Within RPBE ΔSCF on r²SCAN+rVV10 geometries, a surface Cu atom (bonded to 9 Cu, and to F of the adsorbate; level with the adsorbate-free surface's top heavy atom; one of 6 alike) beside reacted NF3 (split into FN (on Cu) and 2 × F (on Cu)) on bare Cu(111) (coverage 1.14 per nm²) (remark: its lab check passed, but had no case like this; other products may be lower) is found to have a core-level Cu 2p3/2 binding energy (from the Fermi level, calibrated to one measured line) of 932.37 eV and a core-level Cu 2p3/2 binding-energy shift (relative to the substrate's own line) of -0.44 eV.